{"formula": "Mo(110) surface with a 1/2 ML (2×1) oxygen overlayer in threefold sites", "case": "C atom (bonded to H and 2 C; one of 3 alike) of intact adsorbed pyridine, adsorbed at an areal density of 0.89/nm²", "xc": "RPBE ΔSCF on r²SCAN+rVV10 geometries", "remark": "not checked against measurements", "core-level C 1s binding-energy shift (relative to C bonded to H and 2 C in gaseous pyridine, a mean over 3 such atoms, after adding the adsorbate-free surface's work function) [eV]": -1.22}
{"formula": "β-Si3N4(0001) with 6.0 NH2 and 6.0 NH per nm²", "case": "C atom (in a molecule with no bond to the surface; bonded to 2 O and C) of intact adsorbed tBuCOOH, coverage 0.67 per nm²", "xc": "PBEsol ΔSCF on r²SCAN+rVV10 geometries", "remark": "not checked against measurements; less sure, as electrons probably drifted into a level that the hole pulls down", "core-level C 1s binding-energy shift (relative to C bonded to 2 O and C in gaseous tBuCOOH) [eV]": -2.16}
{"formula": "F-terminated amorphous HfO2 (6.7 F nm⁻²)", "case": "C atom (bonded to 3 H and In; C-In 2.14 Å) of intact adsorbed InMe3, adsorbed at an areal density of 0.84/nm²", "xc": "PBEsol ΔSCF on r²SCAN+rVV10 geometries", "remark": "not checked against measurements; one small patch, and a learned potential made the glass; the surface is metastable, as it has a lower form", "ΔE_B(C 1s) relative to gas-phase TMIn (C bound to 3 H and In) [eV]": -0.53}
{"formula": "bare α-Al2O3 (0001) substrate", "case": "C atom (bonded to 3 H and F) of intact adsorbed CH3F, adsorbed at an areal density of 0.73/nm²", "xc": "HSE06 ΔSCF on r²SCAN+rVV10 geometries", "remark": "not checked against measurements; less sure, as electrons probably drifted into a level that the hole pulls down", "C 1s binding energy shift relative to C bonded to 3 H and F in gas-phase CH3F [eV]": -0.04}
{"formula": "α-cristobalite SiO2(101) slab with single (Q3) silanols at a coverage of 4.9 nm⁻²", "case": "C atom (in a molecule with no bond to the surface; bonded to 3 H and O; one of 2 alike) of intact adsorbed SiMe2(OMe)2, adsorbed at an areal density of 0.61/nm²", "xc": "HSE06 ΔSCF on r²SCAN+rVV10 geometries", "remark": "not checked against measurements", "core-level C 1s binding-energy shift (relative to C bonded to 3 H and O in gaseous SiMe2(OMe)2) [eV]": -0.05}
{"formula": "4H-SiC with SiO2 films on its polar faces", "case": "C atom (bonded to 1 C at 1.56 Å and 3 Si at 1.91 to 1.94 Å; 1.7 Å from the defect's centre; 6.3 Å into the 4H-SiC from the interface at the Si face (0001) of 4H-SiC) at a Si vacancy (charge +1; spin moment 1 μB; 5.8 Å into the 4H-SiC from the interface at the Si face (0001) of 4H-SiC) in a stack", "xc": "HSE06 ΔSCF", "remark": "atoms' shifts narrowly missed their lab check; one small model of the interface; the mean of any spin-split line; atoms move off their sites", "XPS binding-energy shift of C 1s from the same atom's defect-free value [eV]": 1.08}
{"formula": "Ru(0001)-(2×2) with 0.25 ML of O in hcp sites", "case": "C atom (bonded to 2 H, N and C; C-N 1.46 Å, C-C 1.53 Å; one of 5 alike) of intact adsorbed Hf(NEt2)4, adsorbed at an areal density of 0.57/nm²", "xc": "r²SCAN ΔSCF on r²SCAN+rVV10 geometries", "remark": "not checked against measurements; a charge-transfer final state, so the main line may lie higher", "core-level C 1s binding-energy shift (relative to C bonded to 2 H, N and C in gaseous Hf(NEt2)4, a mean over 8 such atoms, after adding the adsorbate-free surface's work function) [eV]": -0.04, "final-state (screening) part of the C 1s shift (relative to C bonded to 2 H, N and C in gaseous Hf(NEt2)4, a mean over 8 such atoms, after adding the adsorbate-free surface's work function) [eV]": -1.25}
{"formula": "F/Si(100)-(2×1) (1 ML, one F per dimer atom)", "case": "C atom (bonded to 3 H and N; one of 10 alike) of intact adsorbed Ta(NMe2)5, adsorbed at an areal density of 0.85/nm²", "xc": "PBEsol ΔSCF on r²SCAN+rVV10 geometries", "remark": "not checked against measurements; at best metastable, as a reacted form is lower", "ΔBE(C 1s) referenced to C with 3 H neighbors and one N neighbor in gaseous Ta(NMe2)5 [eV]": 0.27}
{"formula": "monoclinic ZrO2(-111) hydroxylated to 4.5 bridged OH groups/nm²", "case": "C atom (bonded to 3 H and Si; one of 3 alike) of intact adsorbed SiMe3(OEt), adsorbed at an areal density of 0.75/nm²", "xc": "PBEsol ΔSCF on r²SCAN+rVV10 geometries", "remark": "not checked against measurements; a bond of the surface opens", "core-level C 1s binding-energy shift (relative to C bonded to 3 H and Si in gaseous SiMe3(OEt)) [eV]": -0.30}
{"formula": "clean Si0.5Ge0.5(100)-p(2×2) with buckled dimers", "case": "C atom (bonded to 2 H and C, and to Ge of the surface) of intact adsorbed C2H4, adsorbed at an areal density of 0.82/nm²", "xc": "HSE06 ΔSCF on r²SCAN+rVV10 geometries", "remark": "not checked against measurements; one random arrangement of the alloy", "ΔE_B(C 1s) relative to C coordinated by 2 H and one C in C2H4 gas [eV]": -2.07}
{"formula": "Ge(100)-2×1 surface saturated with H–Ge–Ge–SH dimers, all oriented the same way within a row", "case": "C atom (in C2H6In; bonded to 3 H and In; one of 2 alike) of the adsorbed product of the step S-H* + InMe3 → S-InMe2* + CH4, adsorbed at an areal density of 0.78/nm²", "xc": "PBEsol ΔSCF on r²SCAN+rVV10 geometries", "remark": "not checked against measurements; the product may have lower forms", "ΔE_B(C 1s) relative to gas-phase TMIn (C bound to 3 H and In) [eV]": -0.84}
{"formula": "adsorbate-free Cu(111)", "case": "C atom (bonded to 4 C) of intact adsorbed dicobalt hexacarbonyl tert-butylacetylene, adsorbed at an areal density of 0.67/nm²", "xc": "PBEsol ΔSCF on r²SCAN+rVV10 geometries", "remark": "not checked against measurements; partly dissociated, with a bond stretched by over 18%", "core-level C 1s binding-energy shift (relative to C bonded to 4 C in gaseous CCTBA, after adding the adsorbate-free surface's work function) [eV]": -1.65}
{"formula": "clean (100)-oriented TiN surface", "case": "C atom (in CO; bonded to O, and to Ti of the surface) of the adsorbed product of the step CCTBA → CO* + C11H10Co2O5* (CCTBA dissociates at its Co-C bond), adsorbed at an areal density of 0.86/nm²", "xc": "PBEsol ΔSCF on r²SCAN+rVV10 geometries", "remark": "not checked against measurements; the product may have lower forms", "core-level C 1s binding-energy shift (relative to C bonded to O and Co in gaseous CCTBA, a mean over 6 such atoms, after adding the adsorbate-free surface's work function) [eV]": -4.37}